Computed values

Q: What does CCSD(T)//ωB97X-D3(BJ) give for the gas-phase dissociation ZnH(OH) → Zn(OH) + H (remark: not checked against measurements)?
A: The bond dissociation energy at 0 K is 3.49 eV.

Q: What does PBE0-D3(BJ)//ωB97X-D3(BJ) give for bond scission in a free TeO(OH)₂ molecule to form TeO(OH) and OH (remark: not checked against measurements)?
A: The bond dissociation energy at 0 K is 3.06 eV.

Task: estimate the r2SCAN-D4//ωB97X-D3(BJ) result for the gas-phase dissociation SnMe2(OMe)2 → SnMe(OMe)2 + CH3 (remark: not checked against measurements).
Answer: bond dissociation energy at 0 K 2.55 eV

Q: What does PBE0-D3(BJ)//ωB97X-D3(BJ) give for the gas-phase dissociation InMe2(acac) → InMe(acac) + CH3 (acac: acetylacetonato) (remark: not checked against measurements)?
A: The bond dissociation energy at 0 K is 2.72 eV.

Task: estimate the r2SCAN-D4//ωB97X-D3(BJ) result for the reaction BOBr(g) → BO(g) + Br(g) (remark: not checked against measurements).
Answer: bond dissociation energy at 0 K 4.33 eV

Task: estimate the B2GP-PLYP-D3(BJ)//ωB97X-D3(BJ) result for bond scission in a free C₂F₃Cl molecule to form CFCl and CF₂ (parent molecule: chlorotrifluoroethylene) (remark: not checked against measurements).
Answer: bond dissociation energy at 0 K 3.62 eV

Q: What does r2SCAN-D4//ωB97X-D3(BJ) give for the gas-phase dissociation InMe3(NH3) → InMe2(NH3) + CH3 (remark: not checked against measurements)?
A: The bond dissociation energy at 0 K is 2.54 eV.

Task: estimate the CCSD(T)//ωB97X-D3(BJ) result for the reaction SeOF₄(g) → SeF₄(g) + O(g) (remark: not checked against measurements).
Answer: bond dissociation energy at 0 K 1.99 eV

Q: What does CCSD(T)//ωB97X-D3(BJ) give for bond scission in a free Sc(OH)₂ molecule to form Sc(OH) and OH (remark: not checked against measurements)?
A: The bond dissociation energy at 0 K is 5.14 eV.

Task: estimate the ωB97M-V//ωB97X-D3(BJ) result for the reaction CF₃CO(g) → CF₃C(g) + O(g) (parent molecule: trifluoroacetyl radical) (remark: not checked against measurements).
Answer: bond dissociation energy at 0 K 8.06 eV

Q: What does r2SCAN-D4//ωB97X-D3(BJ) give for bond scission in a free W(CO)₂(N₂) molecule to form W(CO)(N₂) and CO (remark: not checked against measurements; a ground state's spin is unsure)?
A: The bond dissociation energy at 0 K is 2.94 eV.

Q: What does B2GP-PLYP-D3(BJ)//ωB97X-D3(BJ) give for the gas-phase dissociation Zn(iBu) → Zn + iBu (remark: not checked against measurements)?
A: The bond dissociation energy at 0 K is 0.53 eV.